First-principles data

crystal & symmetry & system & functional & remark & result \\
\hline
Si2(CN2)N2 & Aea2, #41 & N(Si) & hybrid DFT (HSE06) & - & no-phonon line energy for electron trapping by the defect in charge state 0 3.33 eV; Franck–Condon relaxation energy on electron trapping by the 0 charge state 1.43 eV; mean energy of the phonons coupled to electron capture by a center of charge 0 83 meV; lower bound on the HR factor for electron capture at charge 0 17.3; configuration-coordinate crossing-point barrier for electron capture by the 0 charge state 0.63 eV; emission maximum assuming radiative electron capture by a center of charge 0 1.90 eV \\
strontium chromate(VI) & I41/a, #88 & F(O) & r2SCAN with HSE06 band edges & further charges may be stable & zero-phonon line for hole capture in charge state 0 2.37 eV; Franck–Condon shift for hole capture at charge 0 0.98 eV; ⟨ħω⟩ (h⁺ capture, initial q = 0) 74 meV; lower-bound estimate of the Huang–Rhys parameter S for hole trapping in charge state 0 13.2; ΔEb (classical, nonradiative hole capture, q = 0) 0.49 eV; vertical emission energy for radiative hole capture by the 0 state 1.38 eV \\
FePS & P21/c, #14 & O(S) & r2SCAN with HSE06 band edges & further charges may be stable & zero-phonon line for hole capture in charge state +1 0.60 eV; Franck–Condon shift for hole capture at charge +1 0.34 eV; ⟨ħω⟩ (h⁺ capture, initial q = +1) 32 meV; lower-bound estimate of the Huang–Rhys parameter S for hole trapping in charge state +1 10.7; ΔEb (classical, nonradiative hole capture, q = +1) 0.05 eV \\
zirconium(IV) oxide & P42/nmc, #137 & Mo(Zr) & r2SCAN with HSE06 band edges & - & zero-phonon line for hole capture in charge state +1 2.89 eV; Franck–Condon shift for hole capture at charge +1 0.96 eV; ⟨ħω⟩ (h⁺ capture, initial q = +1) 73 meV; ΔEb (classical, nonradiative hole capture, q = +1) 0.97 eV; vertical emission energy for radiative hole capture by the +1 state 1.93 eV; photoluminescence linewidth at room temperature for recombination of a valence-band hole with the defect in charge state +1 0.66 eV \\